Calculated properties

* beta-N4Si3 (space group No. 176), Ge_Si defect, defect charge of -2: r2SCAN ⟨q_Bader⟩ over 3 N atoms at 1.7 Å from the defect centre -2.15 e, Bader atomic charge at a single N site (distance to defect centre: 2.6 Å) -2.23 e, ⟨q_Bader⟩ over 6 Si atoms at 2.9 Å from the defect centre 3.10 e, Bader atomic charge at a single N site (distance to defect centre: 2.9 Å) -2.33 e, Bader atomic charge at a single Si site (distance to defect centre: 3.6 Å) 3.09 e, Bader atomic charge at a single N site (distance to defect centre: 3.6 Å) -2.34 e
* cubic BN, H_i–Si_B center, charge 0, atom: N with 3 B at 1.52 to 1.60 Å and 1 Si at 1.71 Å, 1.7 Å from the defect: r2SCAN ground-state Bader charge of N -2.26 e, Bader charge difference Δq of N (defective minus pristine crystal) -0.07 e
* bare AlN(10-10), surface N atom (bonded to 2 Al, and to Mo of the adsorbate; 0.2 Å above the adsorbate-free surface's top heavy atom) beside reacted MoO2Cl2 (split into ClMoO2 (on Al and N) and Cl (on Al)), coverage 1.08 per nm²: r²SCAN on r²SCAN+rVV10 geometries (remark: other products may be lower) Bader charge on N in the ground state -1.74 e, Bader charge of N with the core hole (hole charge included) -1.43 e
* (101) face of alpha-cristobalite SiO2 carrying 4.9 hydroxyls per square nanometre as single silanols, N atom (in C9H24HfN3; bonded to 2 C and Hf; one of 3 alike) of the adsorbed product of the step O-H* + Hf(NEtMe)4 → O-Hf(NEtMe)3* + HNEtMe, adsorbed at a surface density of 0.61 × 10¹⁴ per cm²: r²SCAN on r²SCAN+rVV10 geometries (remark: the product may have lower forms) Bader charge on N in the ground state -1.29 e, Bader charge of N with the core hole (hole charge included) -1.20 e, increase in the adsorbate's Bader electron population with the core hole (an overestimate of the charge transfer) 0.12, full span of initial-state N 1s XPS shifts within the set of like atoms (highest − lowest) 0.37 eV
* α-GaN, Vac_N–Zn_Ga center, charge +2, atom: N with 3 Ga at 1.90 to 1.94 Å and 1 Zn at 1.94 Å, 1.9 Å from the defect: r2SCAN ground-state Bader charge of N -1.58 e, Bader charge difference Δq of N (defective minus pristine crystal) 0.03 e
* clean Ru(0001), N atom (bonded to 2 C and Si, and to Ru of the surface) of intact adsorbed trimethyl(pyrrolidino)silane, adsorbed at a surface density of 0.99 × 10¹⁴ per cm²: r²SCAN on r²SCAN+rVV10 geometries Bader charge on N in the ground state -1.38 e, Bader charge of N with the core hole (hole charge included) -1.27 e, increase in the adsorbate's Bader electron population with the core hole (an overestimate of the charge transfer) 0.46
* amorphous Al2O3 surface at a coverage of 7.2 OH per nm², N atom (bonded to H, and to O and 2 Al of the surface) of intact adsorbed NH, adsorbed at a surface density of 0.90 × 10¹⁴ per cm²: r²SCAN on r²SCAN+rVV10 geometries (remark: one small patch, and a learned potential made the glass; the surface is metastable, as it has a lower form; at best metastable, as a reacted form is lower; a bond of the surface opens) Bader charge on N in the ground state -1.04 e, Bader charge of N with the core hole (hole charge included) -0.93 e, increase in the adsorbate's Bader electron population with the core hole (an overestimate of the charge transfer) 0.61
* clean Mo(110), N atom (bonded to 2 C and Ti) of intact adsorbed Ti(NMe2)4, adsorbed at a surface density of 0.89 × 10¹⁴ per cm²: r²SCAN on r²SCAN+rVV10 geometries (remark: the hole is probably overscreened in this small cell; a charge-transfer final state, so the main line may lie higher) Bader charge of N with the core hole (hole charge included) -1.18 e, increase in the adsorbate's Bader electron population with the core hole (an overestimate of the charge transfer) 0.78
* monoclinic O2Zr (space group No. 14), Vac_O–N_O center, charge -1, on the O site with 4 Zr at 2.15 to 2.27 Å, atom: N with 4 Zr at 2.10 to 2.23 Å and 2 O at 2.58 to 2.69 Å, part of the defect: r2SCAN ground-state Bader charge of N -1.72 e
* OH-terminated m-HfO2(-111) (terminal OH: 2.3 nm⁻², bridging OH: 2.3 nm⁻²), N atom (in C6H16HfN2; bonded to 2 C and Hf, and to Hf of the surface) of the adsorbed product of the step O-H* + O-Hf(NEtMe)3* → (O)2Hf(NEtMe)2* + HNEtMe (earlier: Hf(NEtMe)4 binds at O-H and loses NEtMe as HNEtMe), adsorbed at a surface density of 0.76 × 10¹⁴ per cm²: r²SCAN on r²SCAN+rVV10 geometries (remark: the product may have lower forms) Bader charge on N in the ground state -1.32 e, Bader charge of N with the core hole (hole charge included) -1.21 e, increase in the adsorbate's Bader electron population with the core hole (an overestimate of the charge transfer) 0.24
* H/Si(100)-(2×1) (1 ML, one H per dimer atom), N atom (in C6H18N3Ti; bonded to 2 C and Ti; one of 3 alike) of the adsorbed product of the step Si-H* + Ti(NMe2)4 → Si-Ti(NMe2)3* + HNMe2, adsorbed at a surface density of 0.85 × 10¹⁴ per cm²: r²SCAN on r²SCAN+rVV10 geometries (remark: the product may have lower forms) Bader charge on N in the ground state -1.26 e, Bader charge of N with the core hole (hole charge included) -1.18 e, increase in the adsorbate's Bader electron population with the core hole (an overestimate of the charge transfer) 0.24
* clean W(110), N atom (in C6H18N3Ti; bonded to 2 C and Ti) of the adsorbed product of the step Ti(NMe2)4 → Ti(NMe2)3* + NMe2*, adsorbed at a surface density of 0.88 × 10¹⁴ per cm²: r²SCAN on r²SCAN+rVV10 geometries (remark: the product may have lower forms) Bader charge on N in the ground state -1.24 e, Bader charge of N with the core hole (hole charge included) -1.18 e, increase in the adsorbate's Bader electron population with the core hole (an overestimate of the charge transfer) 0.75